Computed values

crystal, symmetry, case, functional, density of states within about 0.4 eV of the Fermi energy [states/eV per atom]
triclinic Ta3WMo8, P1, -, r2SCAN+SOC, 0.459
TaNbRu4Co2, Pmm2, "neutral Ru vacancy (site 3 of 4), 32-atom cell", r2SCAN, 1.046